| compound | space group | theory | states at the Fermi level [per eV per atom] |
|---|---|---|---|
| ZnMg₂ | I4/mcm | DFT-r2SCAN | 0.37 |